[r²SCAN+rVV10//rev-vdW-DF2] zirconium diphosphide in Pnma (remark: not checked against measurements): ΔG_f at T = 200 °C (harmonic, reference states: solid Zr, black P) = -1.099 eV/atom, ΔG_f at T = 300 °C (harmonic, reference states: solid Zr, black P) = -1.094 eV/atom, ΔG_f at T = 400 °C (harmonic, reference states: solid Zr, black P) = -1.089 eV/atom
[RPBE//rev-vdW-DF2] WCl5 in C2/m (remark: not checked against measurements; open d shells are described poorly without a U): Gibbs formation energy at 200 °C under 1 bar Cl2, from solid W, harmonic phonons = -0.441 eV/atom, Gibbs formation energy at 300 °C under 1 bar Cl2, from solid W, harmonic phonons = -0.379 eV/atom, Gibbs formation energy at 400 °C under 1 bar Cl2, from solid W, harmonic phonons = -0.318 eV/atom
[r²SCAN+rVV10//rev-vdW-DF2] rock-salt scandium phosphide (remark: not checked against measurements; counts from a magnetic state of an element, which rev-vdW-DF2 finds nonmagnetic): ΔG_f at T = 200 °C (harmonic, reference states: solid Sc, black P) = -1.693 eV/atom, ΔG_f at T = 300 °C (harmonic, reference states: solid Sc, black P) = -1.688 eV/atom, ΔG_f at T = 400 °C (harmonic, reference states: solid Sc, black P) = -1.682 eV/atom
[r²SCAN+rVV10//rev-vdW-DF2] titanium dibromide in P-3m1 (remark: not checked against measurements; has imaginary modes; open d shells are described poorly without a U): Gibbs formation energy at 200 °C under 1 bar Br2, from solid Ti, harmonic phonons = -1.211 eV/atom, Gibbs formation energy at 300 °C under 1 bar Br2, from solid Ti, harmonic phonons = -1.156 eV/atom, Gibbs formation energy at 400 °C under 1 bar Br2, from solid Ti, harmonic phonons = -1.102 eV/atom
[RPBE//rev-vdW-DF2] MoSi2-type Ti2Zn (remark: not checked against measurements): temperature-dependent free energy of formation evaluated at 200 °C in the harmonic approximation = -0.141 eV/atom, temperature-dependent free energy of formation evaluated at 300 °C in the harmonic approximation = -0.139 eV/atom, temperature-dependent free energy of formation evaluated at 400 °C in the harmonic approximation = -0.136 eV/atom
[rev-vdW-DF2] arsenopyrite-type rhodium diphosphide (remark: not checked against measurements): ΔG_f at T = 200 °C (harmonic, reference states: solid Rh, black P) = -0.651 eV/atom, ΔG_f at T = 300 °C (harmonic, reference states: solid Rh, black P) = -0.645 eV/atom, ΔG_f at T = 400 °C (harmonic, reference states: solid Rh, black P) = -0.638 eV/atom
[RPBE//rev-vdW-DF2] Ti7Cl16 in Pnnm (remark: not checked against measurements; open d shells are described poorly without a U): Gibbs formation energy at 200 °C under 1 bar Cl2, from solid Ti, harmonic phonons = -1.142 eV/atom, Gibbs formation energy at 300 °C under 1 bar Cl2, from solid Ti, harmonic phonons = -1.084 eV/atom, Gibbs formation energy at 400 °C under 1 bar Cl2, from solid Ti, harmonic phonons = -1.028 eV/atom
[rev-vdW-DF2] WAl12 in Im-3 (remark: not checked against measurements): temperature-dependent free energy of formation evaluated at 200 °C in the harmonic approximation = -0.074 eV/atom, temperature-dependent free energy of formation evaluated at 300 °C in the harmonic approximation = -0.072 eV/atom, temperature-dependent free energy of formation evaluated at 400 °C in the harmonic approximation = -0.069 eV/atom
[RPBE//rev-vdW-DF2] antifluorite diiridium phosphide (remark: not checked against measurements): ΔG_f at T = 200 °C (harmonic, reference states: solid Ir, black P) = -0.390 eV/atom, ΔG_f at T = 300 °C (harmonic, reference states: solid Ir, black P) = -0.389 eV/atom, ΔG_f at T = 400 °C (harmonic, reference states: solid Ir, black P) = -0.388 eV/atom
[optB88-vdW//rev-vdW-DF2] RuP3 in P-1 (remark: not checked against measurements): ΔG_f at T = 200 °C (harmonic, reference states: solid Ru, black P) = -0.485 eV/atom, ΔG_f at T = 300 °C (harmonic, reference states: solid Ru, black P) = -0.478 eV/atom, ΔG_f at T = 400 °C (harmonic, reference states: solid Ru, black P) = -0.472 eV/atom
[optB88-vdW//rev-vdW-DF2] eta2-CuAl in C2/m (remark: not checked against measurements): temperature-dependent free energy of formation evaluated at 200 °C in the harmonic approximation = -0.219 eV/atom, temperature-dependent free energy of formation evaluated at 300 °C in the harmonic approximation = -0.218 eV/atom, temperature-dependent free energy of formation evaluated at 400 °C in the harmonic approximation = -0.217 eV/atom
[RPBE//rev-vdW-DF2] fcc scandium dihydride (remark: not checked against measurements): Gibbs formation energy at 200 °C under 1 bar H2, from solid Sc, harmonic phonons = -0.336 eV/atom, Gibbs formation energy at 300 °C under 1 bar H2, from solid Sc, harmonic phonons = -0.287 eV/atom, Gibbs formation energy at 400 °C under 1 bar H2, from solid Sc, harmonic phonons = -0.237 eV/atom
[RPBE//rev-vdW-DF2] molybdenum tetraiodide in Cmc2_1 (remark: not checked against measurements; open d shells are described poorly without a U): Gibbs formation energy at 200 °C under 1 bar I2, from solid Mo, harmonic phonons = 0.203 eV/atom, Gibbs formation energy at 300 °C under 1 bar I2, from solid Mo, harmonic phonons = 0.265 eV/atom, Gibbs formation energy at 400 °C under 1 bar I2, from solid Mo, harmonic phonons = 0.327 eV/atom
[r²SCAN+rVV10//rev-vdW-DF2] B82-Zr2Al in P63/mmc (remark: not checked against measurements): temperature-dependent free energy of formation evaluated at 200 °C in the harmonic approximation = -0.385 eV/atom, temperature-dependent free energy of formation evaluated at 300 °C in the harmonic approximation = -0.380 eV/atom, temperature-dependent free energy of formation evaluated at 400 °C in the harmonic approximation = -0.376 eV/atom
[r²SCAN+rVV10//rev-vdW-DF2] γ-Cu5Zn8 (remark: not checked against measurements): temperature-dependent free energy of formation evaluated at 200 °C in the harmonic approximation = -0.123 eV/atom, temperature-dependent free energy of formation evaluated at 300 °C in the harmonic approximation = -0.121 eV/atom, temperature-dependent free energy of formation evaluated at 400 °C in the harmonic approximation = -0.120 eV/atom
[RPBE//rev-vdW-DF2] zirconium tetrabromide in P2/c (remark: not checked against measurements; has imaginary modes): Gibbs formation energy at 200 °C under 1 bar Br2, from solid Zr, harmonic phonons = -1.091 eV/atom, Gibbs formation energy at 300 °C under 1 bar Br2, from solid Zr, harmonic phonons = -1.031 eV/atom, Gibbs formation energy at 400 °C under 1 bar Br2, from solid Zr, harmonic phonons = -0.972 eV/atom
[RPBE//rev-vdW-DF2] tetragonal diplatinum silicide (remark: not checked against measurements): temperature-dependent free energy of formation evaluated at 200 °C in the harmonic approximation = -0.706 eV/atom, temperature-dependent free energy of formation evaluated at 300 °C in the harmonic approximation = -0.706 eV/atom, temperature-dependent free energy of formation evaluated at 400 °C in the harmonic approximation = -0.705 eV/atom
[r²SCAN+rVV10//rev-vdW-DF2] rock-salt titanium carbide in Fm-3m (remark: not checked against measurements): temperature-dependent free energy of formation evaluated at 200 °C in the harmonic approximation = -1.018 eV/atom, temperature-dependent free energy of formation evaluated at 300 °C in the harmonic approximation = -1.013 eV/atom, temperature-dependent free energy of formation evaluated at 400 °C in the harmonic approximation = -1.009 eV/atom
[r²SCAN+rVV10//rev-vdW-DF2] anti-ReO3 copper(I) nitride (remark: not checked against measurements): Gibbs formation energy at 200 °C under 1 bar N2, from solid Cu, harmonic phonons = 0.327 eV/atom, Gibbs formation energy at 300 °C under 1 bar N2, from solid Cu, harmonic phonons = 0.345 eV/atom, Gibbs formation energy at 400 °C under 1 bar N2, from solid Cu, harmonic phonons = 0.362 eV/atom
[rev-vdW-DF2] Pd15P2 in R-3 (remark: not checked against measurements; counts from a falsely ferromagnetic state of an element): ΔG_f at T = 200 °C (harmonic, reference states: solid Pd, black P) = -0.255 eV/atom, ΔG_f at T = 300 °C (harmonic, reference states: solid Pd, black P) = -0.257 eV/atom, ΔG_f at T = 400 °C (harmonic, reference states: solid Pd, black P) = -0.260 eV/atom
[optB88-vdW//rev-vdW-DF2] Zr3Si in P42/n (remark: not checked against measurements): temperature-dependent free energy of formation evaluated at 200 °C in the harmonic approximation = -0.530 eV/atom, temperature-dependent free energy of formation evaluated at 300 °C in the harmonic approximation = -0.528 eV/atom, temperature-dependent free energy of formation evaluated at 400 °C in the harmonic approximation = -0.525 eV/atom
[rev-vdW-DF2] CuH in P63mc (remark: not checked against measurements): Gibbs formation energy at 200 °C under 1 bar H2, from solid Cu, harmonic phonons = 0.276 eV/atom, Gibbs formation energy at 300 °C under 1 bar H2, from solid Cu, harmonic phonons = 0.303 eV/atom, Gibbs formation energy at 400 °C under 1 bar H2, from solid Cu, harmonic phonons = 0.330 eV/atom
[r²SCAN+rVV10//rev-vdW-DF2] cubic tetranickel nitride (remark: not checked against measurements): Gibbs formation energy at 200 °C under 1 bar N2, from solid Ni, harmonic phonons = 0.102 eV/atom, Gibbs formation energy at 300 °C under 1 bar N2, from solid Ni, harmonic phonons = 0.112 eV/atom, Gibbs formation energy at 400 °C under 1 bar N2, from solid Ni, harmonic phonons = 0.121 eV/atom
[r²SCAN+rVV10//rev-vdW-DF2] RuZn3 in I4/mmm (remark: not checked against measurements): temperature-dependent free energy of formation evaluated at 200 °C in the harmonic approximation = -0.155 eV/atom, temperature-dependent free energy of formation evaluated at 300 °C in the harmonic approximation = -0.151 eV/atom, temperature-dependent free energy of formation evaluated at 400 °C in the harmonic approximation = -0.146 eV/atom
[RPBE//rev-vdW-DF2] scandium dodecaboride in Fm-3m (remark: not checked against measurements): temperature-dependent free energy of formation evaluated at 200 °C in the harmonic approximation = -0.220 eV/atom, temperature-dependent free energy of formation evaluated at 300 °C in the harmonic approximation = -0.222 eV/atom, temperature-dependent free energy of formation evaluated at 400 °C in the harmonic approximation = -0.225 eV/atom
[optB88-vdW//rev-vdW-DF2] diruthenium phosphide in Pnma (remark: not checked against measurements; has imaginary modes): ΔG_f at T = 200 °C (harmonic, reference states: solid Ru, black P) = -0.340 eV/atom, ΔG_f at T = 300 °C (harmonic, reference states: solid Ru, black P) = -0.341 eV/atom, ΔG_f at T = 400 °C (harmonic, reference states: solid Ru, black P) = -0.343 eV/atom
[RPBE//rev-vdW-DF2] platinum pentafluoride in P2_1/c (remark: not checked against measurements; open d shells are described poorly without a U): Gibbs formation energy at 200 °C under 1 bar F2, from solid Pt, harmonic phonons = -0.754 eV/atom, Gibbs formation energy at 300 °C under 1 bar F2, from solid Pt, harmonic phonons = -0.689 eV/atom, Gibbs formation energy at 400 °C under 1 bar F2, from solid Pt, harmonic phonons = -0.625 eV/atom
[rev-vdW-DF2] orthorhombic tungsten phosphide (remark: not checked against measurements): ΔG_f at T = 200 °C (harmonic, reference states: solid W, black P) = -0.373 eV/atom, ΔG_f at T = 300 °C (harmonic, reference states: solid W, black P) = -0.370 eV/atom, ΔG_f at T = 400 °C (harmonic, reference states: solid W, black P) = -0.368 eV/atom
[r²SCAN+rVV10//rev-vdW-DF2] CdI2-type vanadium diiodide in P-3m1 (remark: not checked against measurements; open d shells are described poorly without a U): Gibbs formation energy at 200 °C under 1 bar I2, from solid V, harmonic phonons = -0.846 eV/atom, Gibbs formation energy at 300 °C under 1 bar I2, from solid V, harmonic phonons = -0.792 eV/atom, Gibbs formation energy at 400 °C under 1 bar I2, from solid V, harmonic phonons = -0.738 eV/atom
[optB88-vdW//rev-vdW-DF2] Cr23C6-type Co23B6 (remark: not checked against measurements; a lower electronic state may exist): temperature-dependent free energy of formation evaluated at 200 °C in the harmonic approximation = -0.138 eV/atom, temperature-dependent free energy of formation evaluated at 300 °C in the harmonic approximation = -0.139 eV/atom, temperature-dependent free energy of formation evaluated at 400 °C in the harmonic approximation = -0.140 eV/atom
[r²SCAN+rVV10//rev-vdW-DF2] rutile ZnF2 in P42/mnm (remark: not checked against measurements): Gibbs formation energy at 200 °C under 1 bar F2, from solid Zn, harmonic phonons = -2.345 eV/atom, Gibbs formation energy at 300 °C under 1 bar F2, from solid Zn, harmonic phonons = -2.290 eV/atom, Gibbs formation energy at 400 °C under 1 bar F2, from solid Zn, harmonic phonons = -2.235 eV/atom
[rev-vdW-DF2] MoZn7 in Fm-3m (remark: not checked against measurements): temperature-dependent free energy of formation evaluated at 200 °C in the harmonic approximation = 0.005 eV/atom, temperature-dependent free energy of formation evaluated at 300 °C in the harmonic approximation = 0.008 eV/atom, temperature-dependent free energy of formation evaluated at 400 °C in the harmonic approximation = 0.011 eV/atom